First-principles data

formula & symmetry & system & method & remark & result \\
\hline
Ga_Ni defect 1.4 Å beneath the Al-terminated (100) surface of NiAl & - & - & BEEF-vdW on rescaled rev-vdW-DF2 geometries & the same calculation in rev-vdW-DF2 missed its lab check on pure metals; the clean slab may be magnetic; run without spin, though it may be magnetic; metastable, as the impurity lies over 1 eV lower away from the site & substitution energy of Ga for Ni (Ga referenced to gas-phase GaH3 minus 3/2 H2, Ni to ferromagnetic bulk Ni) 0.46 eV \\
Mg3CdTe4 & P-43m & Pd on Mg's site, an ordered alloy & r2SCAN+rVV10 & this charge state isn't settled & Bader charge on Pd for defect charge state q = +1 0.05 e; Bader charge on Pd for defect charge state q = 0 0.03 e \\
Ce-doped antipolar orthorhombic Pbca ZrO2 with 12.5% of the cation sites occupied by Ce & - & lattice-matched to the polar phase's (111) plane under +2% biaxial strain, own minimum-energy orientation, cation disorder from a single Zr28Ce4O64 SQS & r2SCAN & not checked against measurements & total energy relative to the ferroelectric orthorhombic (Pca2_1) film 12.1 meV per formula unit \\
4H-SiC(000-1), with one H on each top C atom & - & etch step (*Si)CH3 + *Si-H → *Si-*Si + CH4(g) (CH4 leaving, with a neighbour's H; once the site has reacted with 2 H2), 0.98 nm² cell & r2SCAN+rVV10 & on the hexagonally stacked one of this polytype's two terraces; charges from the smooth valence density & AIM atomic charge of the reacting C at the TS geometry -0.28 e; AIM atomic charge of the reacting H at the TS geometry -0.22 e \\
H interstitial near the interfaces of Hf0.5Zr0.5O2 on SiO2 on Si(001) & - & interface 2 (first one between SiO2 and Hf0.5Zr0.5O2), 0.7 Å into a-SiO2, bonded to 1 O (charge +1) or 1 Hf (charge -1) & HSE06 & one site in one model; its depth differs with its charge; this method missed its lab check; includes rebonding & ΔQ (+1/-1) 10.7 amu^½ Å \\
amorphous mixed oxide of indium, gallium and zinc in the atomic proportions 3:2:1 & - & Ga atom (neighbours O at 1.81, 1.81, 1.86 and 1.94 Å; nearest metal Zn at 3.11 Å; 3.5 Å from the defect) at an O vacancy (charge +2; the missing O was bonded to 1 In and 2 Ga; nearest metals In at 1.9 Å, Ga at 2.2 Å, Ga at 2.7 Å, Ga at 3.4 Å and Ga at 3.5 Å) & r2SCAN ΔSCF & not checked against measurements; a learned potential made the glass; includes a lasting rearrangement of the glass; without the cell's charged background, about 0.2 eV higher per unit of positive charge & Ga 2p core-level shift (CLS) from the mean Ga binding energy in the pristine film -0.67 eV \\
splitting of adsorbed TaBr5 into adsorbed TaBr4 and one bromine adatom on Si-terminated TaSi2(10-12) with silicon predeposited at an areal density of 11.8 atoms/nm² & - & lateral cell area: 1.53 nm² & r2SCAN+rVV10//rev-vdW-DF2 & the same calculation in rev-vdW-DF2 missed its lab check on clean surfaces' barriers & transition-state energy relative to the adsorbed reactant 0.09 eV; TS energy vs. gas-phase reactant -1.57 eV \\
bare (100) face of TiN & - & N atom (in C2H6N; bonded to 2 C, and to Ti of the surface) of the adsorbed product of the step Sn(NMe2)4 → Sn(NMe2)3* + NMe2*, adsorbed at an areal density of 0.86/nm² & r2SCAN on r2SCAN+rVV10 geometries & the product may have lower forms; the hole is probably overscreened in this small cell & final-state Bader charge of N, including the core-hole charge -1.19 e; core-hole-induced increase in the adsorbate's Bader electron count (overestimates CT) 0.52 \\